Crystal & Space group & Case & Functional & Remark & Result \\
\hline
gaseous TiCpF3 & - & name: (cyclopentadienyl)trifluorotitanium & ωB97M-V//ωB97X-D3(BJ) & - & Ti 3d weight in the excess-electron MO of the relaxed anion 76 %; F 2p weight in the excess-electron MO of the relaxed anion 11 %; excess-electron orbital weight outside the occupied free-atom shells (relaxed anion) 9 %; r_rms of the extra electron's orbital in the relaxed anion 1.2 angstrom \\
benzotriazole adsorbed on bare RuO2(110) & - & coverage 0.85 per nm², reacted: split into C6H4N3 (on Ru) and H (on O), 1 N-H bond opened & r²SCAN+rVV10 & this method missed its lab check; the slab's magnetism is unchecked; the slab's magnetism is probably much exaggerated; other products may be lower & reactive adsorption energy from the gas (negative if exothermic) -2.73 eV \\
bulk solid LiF & Fm-3m & etch reaction LiF(s) + PMe3(g) → LiF(PMe3)(g) & r²SCAN+rVV10 & - & overall ΔE per removed atom 2.34 eV \\
cation–anion codoped Pca2₁ HfO2 (Al on 6.25% of cation sites, F on 3.12% of anion sites) & - & unstressed, disorder represented by a single Hf30Al2O62F2 quasirandom cell & PBEsol & not checked against measurements & lattice parameter a 5.234 angstrom; unit-cell parameter b 4.999 angstrom; c 5.033 angstrom \\
wurtzite-structure Al0.75Sc0.25N with 6.25% cation-site occupancy by zirconium and 2.08% charge-compensating metal-site vacancies & - & unstressed, disorder represented by a single Al32Sc12Zr3N48 quasirandom cell & r²SCAN+rVV10 & not checked against measurements & lattice parameter a 3.276 angstrom; c 4.933 angstrom \\
V_Se in free-standing monolayer 2H-WSe2 & - & - & r²SCAN+rVV10 & not checked against measurements & energy of formation when neutral, from solid selenium 2.90 eV; energy of formation when neutral, tungsten-rich environment 2.09 eV; energy of formation when neutral, selenium-rich environment 2.90 eV \\
polar dissociation of an isolated CHFBr2 molecule to CHBr2⁺ and F⁻ by electron impact & - & - & CCSD(T)//ωB97X-D3(BJ) & not checked against measurements & thermodynamic threshold (T = 0 K) 9.30 eV \\
InGaZnO4 (amorphous, bare surface) & - & Cl atom (bonded to Si; Cl-Si 2.12 Å; one of 3 alike) of intact adsorbed Si2Cl6, surface coverage 0.86 nm⁻² & r²SCAN on r²SCAN+rVV10 geometries & one small patch, and a learned potential made the glass; at best metastable, as a reacted form is lower & ground-state Bader charge of Cl -0.73 e; atoms-in-molecules (AIM) charge on Cl with the core vacancy present and its charge counted -0.01 e; screening electrons gained by the adsorbate with the core hole (Bader count, which overstates charge transfer) 0.13; CLS_max − CLS_min for Cl 2p3/2 over like atoms (initial state) 0.38 eV \\
aqueous cleavage of the Si-O bond of Si(CH(CH3)2)(OH)2-OSiH3 (a cluster model of a low-k film or a silane's monolayer) by water & - & microsolvated by 3 additional waters, in pure water, associative channel & ωB97M-V/C-PCM//B3LYP-D4 & this method missed its lab check & Gibbs free energy of the reactant complex relative to the separated reactants at 25 °C 10.1 kJ/mol; ΔG(INT) vs. separated reactants (adduct, 25 °C) 117.4 kJ/mol; relative Gibbs energy of the post-reaction complex (25 °C, separated reactants as zero) 35.5 kJ/mol \\
AlH(iPr-amd) adsorbed on Al-terminated θ-CuAl2(001) & - & iPr-amd: N,N'-diisopropylacetamidinate & rev-vdW-DF2 & - & max. C-N bond length (adsorbate) 1.56 angstrom; Al–H bond length in the adsorbate 1.61 angstrom \\
ScCl3* + AlH2* -> AlH2Cl* + ScCl2* on Al/Sc-terminated Al3Sc (111) & - & - & r²SCAN+rVV10//rev-vdW-DF2 & the same calculation in rev-vdW-DF2 missed its lab check; the saddle is only one stage's, and another may be higher; DFT didn't follow the whole path; the top lies below the separated reactants or products & energy barrier measured from the isolated adsorbed reactants 0.65 eV \\
amorphous indium gallium zinc oxide with an atomic ratio of In:Ga:Zn = 3:1:2 & - & Zn atom (neighbours O at 1.92, 1.93, 2.01 and 2.07 Å; nearest metal Ga at 3.07 Å; 2.28 Å from the defect) at interstitial H (charge +1; as a hydroxyl; nearest metals Zn at 2.3 Å, Ga at 2.4 Å, Zn at 2.7 Å, In at 2.8 Å and Ga at 2.9 Å) & HSE06 on r²SCAN geometries & such values missed their lab check; a learned potential made the glass & ⁶⁷Zn C_Q -27.3 MHz; ηQ 0.52 \\